Calculated properties

- reaction PtI₃(g) + e⁻ → PtI₂⁺(g) + I(g) + 2e⁻: CCSD(T)//ωB97X-D3(BJ) (remark: not checked against measurements; includes a large, rough spin-orbit shift) reaction threshold energy from thermochemistry at 0 K 10.49 eV
- gas-phase dissociative electron attachment e⁻ + SiMe3(OPh) → SiMe2(OPh) + CH3⁻: B2GP-PLYP-D3(BJ)//ωB97X-D3(BJ) (remark: not checked against measurements) reaction threshold energy from thermochemistry at 0 K 3.95 eV
- gas-phase dissociative electron attachment e⁻ + SiPh → Si + Ph⁻: B2GP-PLYP-D3(BJ)//ωB97X-D3(BJ) (remark: not checked against measurements) reaction threshold energy from thermochemistry at 0 K 2.54 eV
- reaction MnI₂(g) + e⁻ → MnI⁺(g) + I(g) + 2e⁻: ωB97M-V//ωB97X-D3(BJ) (remark: not checked against measurements; includes a large, rough spin-orbit shift) reaction threshold energy from thermochemistry at 0 K 10.77 eV
- gas-phase dissociative ionization e⁻ + InMe2(OAc) → InMe2⁺ + OAc + 2 e⁻: PBE0-D3(BJ)//ωB97X-D3(BJ) (remark: not checked against measurements) reaction threshold energy from thermochemistry at 0 K 10.15 eV
- gas-phase dissociative electron attachment e⁻ + SnH2(PMe3) → SnH(PMe3) + H⁻: r2SCAN-D4//ωB97X-D3(BJ) (remark: not checked against measurements) reaction threshold energy from thermochemistry at 0 K 1.94 eV
- PbS(g) + e⁻ → Pb(g) + S⁻(g): PBE0-D3(BJ)//ωB97X-D3(BJ) (remark: not checked against measurements; an atom's spin-orbit lowering may be too small) reaction threshold energy from thermochemistry at 0 K 1.73 eV
- gas-phase dissociative electron attachment e⁻ + SnH3(SMe) → SnH2(SMe)⁻ + H: PBE0-D3(BJ)//ωB97X-D3(BJ) (remark: not checked against measurements) reaction threshold energy from thermochemistry at 0 K 0.78 eV
- gas-phase ion-pair dissociation e⁻ + SnCl₄(NH₃) → SnCl₃(NH₃)⁺ + Cl⁻ + e⁻: ωB97M-V//ωB97X-D3(BJ) (remark: not checked against measurements) reaction threshold energy from thermochemistry at 0 K 6.83 eV
- gas-phase dissociative ionization e⁻ + BMe2(NMe2) → BMe2 + NMe2⁺ + 2 e⁻: B2GP-PLYP-D3(BJ)//ωB97X-D3(BJ) (remark: not checked against measurements; a ground state's spin is unsure; the ion is taken intact, though it has a lower isomer) reaction threshold energy from thermochemistry at 0 K 14.04 eV
- gas-phase dissociative electron attachment e⁻ + SiMe2(NMe2) → SiMe2⁻ + NMe2: CCSD(T)//ωB97X-D3(BJ) (remark: not checked against measurements) reaction threshold energy from thermochemistry at 0 K 2.47 eV
- gas-phase dissociative electron attachment e⁻ + SiH2Et → SiHEt + H⁻: CCSD(T)//ωB97X-D3(BJ) (remark: not checked against measurements) reaction threshold energy from thermochemistry at 0 K 2.17 eV